Calculated properties

Crystal & System & Method & Remark & net Bader charge per unit area of the lower Ru [e/nm²] & Bader charge transfer per unit area, TiN (positive when the TiN donates electrons) [e/nm²] & Upper ruthenium net Bader charge per unit area [e/nm²] \\
\hline
hcp Ru(0001) / about 15 Å of melt-quenched TiN / hcp Ru(0001) junction & the lowest in energy of 3 small samples, listed from the bottom up, close-packed rows parallel & DFT (r2SCAN) & a learned potential made the glass & -0.5 & 3.3 & -2.8 \\